Computed values

- NbTaY₂O₈ (P2): PBEsol ⟨d⟩ from the Y site to its 8 NNs 2.349 angstrom